Simulation summary

According to evGW0@r²SCAN, potassium hydrosulfide in Pmc21 has a theoretical electronic band gap of 6.1 eV.